Computed values

Calculations on a nearest-neighbor B_Si–O_N pair in beta-trisilicon tetranitride (charge -1, spin 1/2, on the N site with 3 Si at a mean 1.74 Å, about C1 symmetry, nucleus: B with 3 N at 1.52 to 1.55 Å and 1 Si at 2.27 Å, part of the defect and with the most spin) with DD-PBE0 on HSE06 geometries (remark: this charge is never the stable one) yield an isotropic hyperfine parameter a for ¹¹B of 78.6 MHz, an axial part b of the boron-11 hyperfine tensor (where A∥ = a + 2b) of 37.2 MHz, a C_Q(¹¹B) of 0.25 MHz and a N↑ − N↓ in the atom's Voronoi cell of 0.496 electrons.

With HSE06, we obtain for B on Si's site next to interstitial H in Si2N2O in Cmc21 (charge -1, spin 1/2, about C1 symmetry, nucleus: B with 1 O at 1.48 Å and 3 N at 1.59 to 1.61 Å, part of the defect, 2.97 Å from the atom with the most spin) (remark: this charge is never the stable one; in a test radical the isotropic part was over 25% off the all-electron value) an isotropic hyperfine parameter a for ¹¹B of -0.41 MHz and an axial part b of the boron-11 hyperfine tensor (where A∥ = a + 2b) of 0.86 MHz.

With HSE06, we obtain for a V_B center in h-boron nitride in P6_3/mmc (at the measured lattice, charge -1, spin 1, about D3h symmetry, nucleus: B with 3 N at 1.43 to 1.45 Å, 3.81 Å from the atom with the most spin, mean of 3 alike) (remark: in a test radical the isotropic part was over 25% off the all-electron value) an isotropic hyperfine parameter a for ¹¹B of -0.77 MHz and an axial part b of the boron-11 hyperfine tensor (where A∥ = a + 2b) of 0.28 MHz.

With r²SCAN on HSE06 geometries, we obtain for a nearest-neighbor B_Ga–V_Ga pair in wurtzite gallium(III) nitride in P6_3mc (charge -1, spin 1, about C1 symmetry, nucleus: B with 4 N at 1.60 to 1.66 Å, part of the defect, 1.6 Å from the atom with the most spin) (remark: in a test radical the isotropic part was over 25% off the all-electron value) an isotropic hyperfine parameter a for ¹¹B of -13.0 MHz and an axial part b of the boron-11 hyperfine tensor (where A∥ = a + 2b) of 1.29 MHz.

With r²SCAN on HSE06 geometries, we obtain for a nearest-neighbor B_Si–V_Si pair in zinc-blende Si0.5Ge0.5 (an ordered alloy, charge -1, spin 1, about Cs symmetry, nucleus: B with 4 Ge at 2.08 to 2.19 Å, part of the defect, 5.89 Å from the atom with the most spin) (remark: in a test radical the isotropic part was over 25% off the all-electron value) an isotropic hyperfine parameter a for ¹¹B of 1.01 MHz and an axial part b of the boron-11 hyperfine tensor (where A∥ = a + 2b) of 0.38 MHz.

With r²SCAN on HSE06 geometries, we obtain for a nearest-neighbor B_Si–P_Si pair in alpha-quartz silicon dioxide (charge +1, spin 1/2, about C1 symmetry, nucleus: B with 4 O at 1.39 to 1.51 Å, part of the defect, 1.47 Å from the atom with the most spin) (remark: in a test radical the isotropic part was over 25% off the all-electron value) an isotropic hyperfine parameter a for ¹¹B of -19.5 MHz and an axial part b of the boron-11 hyperfine tensor (where A∥ = a + 2b) of -2.14 MHz.

With PBEsol on HSE06 geometries, we obtain for a nearest-neighbor B_Si–In_Si pair in diamond cubic elemental silicon (charge -1, spin 1/2, about C3v symmetry, nucleus: B with 3 Si at 2.04 Å and 1 In at 2.46 Å, part of the defect and with the most spin) an isotropic hyperfine parameter a for ¹¹B of 15.4 MHz, an axial part b of the boron-11 hyperfine tensor (where A∥ = a + 2b) of 10.8 MHz, a C_Q(¹¹B) of 1.15 MHz and a N↑ − N↓ in the atom's Voronoi cell of 0.191 electrons.

With r²SCAN on HSE06 geometries, we obtain for a nearest-neighbor B_C–F_C pair in 4H-carborundum (4H polytype, charge +1, spin 1/2, on the quasi-cubic site of C and the quasi-cubic site of C, about C1 symmetry, nucleus: B with 4 Si at 1.87 to 1.96 Å, part of the defect, 4.9 Å from the atom with the most spin) (remark: this charge is never the stable one; in a test radical the isotropic part was over 25% off the all-electron value) an isotropic hyperfine parameter a for ¹¹B of -0.53 MHz and an axial part b of the boron-11 hyperfine tensor (where A∥ = a + 2b) of 1.37 MHz.